Compound; Symmetry; Case; Theory; Remark; Transverse orbital magnetoresistance Δρ/ρ (averaged over three axes, with field times mean free path at 100 T nm) [%]; Transverse orbital magnetoresistance Δρ/ρ (averaged over three axes, with field times mean free path at 1000 T nm) [%]; Longitudinal orbital magnetoresistance Δρ/ρ (averaged over three axes, with field times mean free path at 100 T nm) [%]; Longitudinal orbital magnetoresistance Δρ/ρ (averaged over three axes, with field times mean free path at 1000 T nm) [%]
B2 MgTl; Pm-3m; geometry optimized at the r²SCAN level; r²SCAN + Boltzmann transport with a constant mean free path; not checked against measurements; 1.7; 40; 0.77; 14
cubic Ca3Ag8; Im-3m; geometry optimized at the r²SCAN level; r²SCAN with spin–orbit coupling + Boltzmann transport with a constant mean free path; not checked against measurements; 6.7; 160; 3.9; 45
ε-Cu3Sn; Pmmn; r2SCAN structure, axes a < c < b; PBEsol + Boltzmann transport with a constant mean free path; not checked against measurements; 2.5; 48; 1.2; 23
tetragonal CaZn2Si2; I4/mmm; geometry optimized at the r²SCAN level; r²SCAN + Boltzmann transport with a constant mean free path; not checked against measurements; 3.1; 73; 1.7; 25
cubic Pd3Ga7; Im-3m; geometry optimized at the r²SCAN level; PBEsol + Boltzmann transport with a constant mean free path; not checked against measurements; 3.4; 63; 2.4; 37
A15 Mo3Pt; Pm-3n; geometry optimized at the r²SCAN level; r²SCAN + Boltzmann transport with a constant mean free path; "not checked against measurements; the lattice has imaginary phonons at 295 K in one or more functionals"; 4.3; 73; 1.6; 20
Nb5Ga4; P63/mcm; r2SCAN structure; r²SCAN with spin–orbit coupling + Boltzmann transport with a constant mean free path; not checked against measurements; 5.4; 110; 1.8; 22
Lu2Pd2In; P4/mbm; r2SCAN structure; r²SCAN with spin–orbit coupling + Boltzmann transport with a constant mean free path; not checked against measurements; 4.4; 74; 0.79; 9.5
hexagonal BaZnSi; P6_3/mmc; geometry optimized at the r²SCAN level; r²SCAN with spin–orbit coupling + Boltzmann transport with a constant mean free path; not checked against measurements; 2.0; 62; 0.13; 3.8
cubic ZrCu2Cd; Fm-3m; geometry optimized at the r²SCAN level; HSE06 + Boltzmann transport with a constant mean free path; not checked against measurements; 1.1; 53; 0.22; 4.3
hexagonal Zr2Ni12P7; P-6; geometry optimized at the r²SCAN level; LAK + Boltzmann transport with a constant mean free path; not checked against measurements; 2.2; 65; 0.63; 13
orthorhombic LuCu2; Imma; crystal structure from r²SCAN, cell edges a, b, c in order of increasing length; HSE06 + Boltzmann transport with a constant mean free path; not checked against measurements; 3.0; 64; 1.5; 23
Zr5NiSb3; P63/mcm; r2SCAN structure; PBEsol + Boltzmann transport with a constant mean free path; not checked against measurements; 3.1; 83; 1.6; 22
tetragonal LaOs2Si2; I4/mmm; geometry optimized at the r²SCAN level; r²SCAN + Boltzmann transport with a constant mean free path; not checked against measurements; 0.74; 21; 0.24; 3.9
C36 NbZn2; P63/mmc; r2SCAN structure; r²SCAN with spin–orbit coupling + Boltzmann transport with a constant mean free path; not checked against measurements; 2.9; 71; 0.54; 8.5
NiBe; Pm-3m; r2SCAN structure; PBEsol + Boltzmann transport with a constant mean free path; "not checked against measurements; the lattice has imaginary phonons at 295 K in one or more functionals"; 0.68; 21; 0.073; 2.0
γ-magnesium silver antimonide; -; geometry optimized at the r²SCAN level; LAK + Boltzmann transport with a constant mean free path; "not checked against measurements; without dispersion, so weakly bound layers or chains may lie too far apart"; 2.0; 78; 1.4; 21
monoclinic La4B4Cl5; C2/m; r2SCAN-relaxed structure, b < c < a; HSE06 + Boltzmann transport with a constant mean free path; not checked against measurements; 1.8; 52; 1.5; 24
ScCu2Si2; I4/mmm; r2SCAN structure; r²SCAN + Boltzmann transport with a constant mean free path; not checked against measurements; 0.42; 19; 0.16; 8.6
tetragonal SrMgIn3; I-4m2; geometry optimized at the r²SCAN level; r²SCAN + Boltzmann transport with a constant mean free path; not checked against measurements; 1.0; 33; 0.28; 9.0
tetragonal YB4 (yttrium tetraboride); P4/mbm; geometry optimized at the r²SCAN level; r²SCAN with spin–orbit coupling + Boltzmann transport with a constant mean free path; not checked against measurements; 4.4; 110; 1.7; 23
orthorhombic TaFeP; Pnma; r2SCAN-relaxed structure, b < a < c; r²SCAN + Boltzmann transport with a constant mean free path; not checked against measurements; 1.4; 54; 0.65; 14
tetragonal YGa6; P4/nbm; geometry optimized at the r²SCAN level; r²SCAN with spin–orbit coupling + Boltzmann transport with a constant mean free path; not checked against measurements; 3.7; 100; 0.57; 7.0
orthorhombic Ta3S2; Aem2; r²SCAN geometry, c < a < b setting; LAK + Boltzmann transport with a constant mean free path; "not checked against measurements; its Fermi surface is small, so slight doping could change this greatly"; 5.4; 170; 2.7; 29
body-centered tetragonal indium metal; -; geometry optimized at the r²SCAN level; r²SCAN + Boltzmann transport with a constant mean free path; not checked against measurements; 0.79; 18; 0.31; 6.8
LaAuCd; P-62m; r2SCAN structure; HSE06 + Boltzmann transport with a constant mean free path; not checked against measurements; 1.8; 53; 0.79; 16
Ta5Ge3B; P63/mcm; r2SCAN structure; HSE06 + Boltzmann transport with a constant mean free path; not checked against measurements; 4.2; 96; 2.1; 29
D022-TiGa3; I4/mmm; r2SCAN structure; HSE06 + Boltzmann transport with a constant mean free path; not checked against measurements; 0.52; 22; 0.20; 8.7
orthorhombic CaZn2; Imma; crystal structure from r²SCAN, cell edges a, b, c in order of increasing length; r²SCAN + Boltzmann transport with a constant mean free path; not checked against measurements; 2.7; 57; 1.7; 25
tetragonal Pd5TlSe; P4/mmm; geometry optimized at the r²SCAN level; PBEsol + Boltzmann transport with a constant mean free path; not checked against measurements; 1.0; 33; 0.63; 18
orthorhombic SrSn4; Cmcm; r²SCAN geometry, a < c < b setting; HSE06 + Boltzmann transport with a constant mean free path; not checked against measurements; 6.4; 130; 3.0; 45
hexagonal YCuPb; P6_3mc; geometry optimized at the r²SCAN level; HSE06 + Boltzmann transport with a constant mean free path; not checked against measurements; 1.2; 82; 0.21; 6.8